Simulation summary

rutile TiO2, V(O), charge 0, spin 1, about C1 symmetry, nucleus: Ti with 6 O at 1.98 to 2.05 Å, 7.52 Å from the atom with the most spin
functional: hybrid DFT (HSE06)
remark: not checked against measurements
quadrupole coupling eQVzz/h of ⁴⁷Ti: 33.9 MHz
field-gradient asymmetry η: 0.16

beta-Si3N4, C(Si)-Ti(Si), charge -1, spin 1/2, about Cs symmetry, nucleus: Ti with 5 N at 1.93 to 2.42 Å, part of the defect and with the most spin
functional: DD-PBE0 on HSE06 geometries
remark: not checked against measurements
quadrupole coupling eQVzz/h of ⁴⁷Ti: -30.7 MHz